Computed values

tetragonal O6 Pb2 Sn1 Zr1 (P4/mmm, tetragonal) / DFT (LDA) / electron band mass: 0.28 m0
monoclinic Al3 B4 N7 (Cm, monoclinic) / DFT (LDA) (remark: doubtful) / electron band mass: 0.49 m0
Ga4Se3S (P3m1) / rev-vdW-DF2 / electron band mass: 0.13 m0
Li7TaO6 (R3) / DFT-r2SCAN (remark: doubtful) / electron band mass: 2.68 m0
monoclinic Ge6 S1 Se2 Te3 (C2, monoclinic) / PW91 (remark: doubtful: the gap is so narrow that the bands may be inverted) / electron band mass: 0.16 m0
monoclinic Ge1 Hf1 N8 Si2 Sn2 (Pm, monoclinic) / DFT (LDA) / electron band mass: 0.32 m0
monoclinic Ge2 N8 Si1 Sn3 (Pm, monoclinic), ε$_{biax}$ = +1.5% in the (100) plane, all other strains zero / DFT-PBE / electron band mass: 0.16 m0
rhombohedral ordered Cd$_{0.2}$Zn$_{0.8}$S (R3m, rhombohedral) / DFT-PBEsol / electron band mass: 0.16 m0